[r2SCAN with HSE06's shift] Ga–Ge–Se–S glass (8 at.% Ga, 45 at.% Ge, 28 at.% Se and 19 at.% S) (remark: a learned potential made the glass): real part of the refractive index at 1550 nm = 3.555